First-principles data

With r2SCAN ΔSCF on r2SCAN+rVV10 geometries, we obtain for a surface Ir atom (bonded to 9 Ir, and to O of the adsorbate; 0.1 Å above the adsorbate-free surface's top heavy atom) beside intact adsorbed SiMe3(OH) on bare Ir(111) slab (surface coverage 0.98 nm⁻²) (remark: its lab check passed, but had no case like this) an Ir 4f7/2 core-level binding energy relative to EF (calibrated against one experimental peak) of 60.65 eV, an Ir 4f7/2 BE shift from the substrate signal of -0.16 eV, an Ir 4f7/2 XPS shift due to initial-state effects, measured from the substrate's own peak of -0.18 eV and an Ir 4f7/2 core-level shift from the substrate line (final-state part only) of 0.02 eV.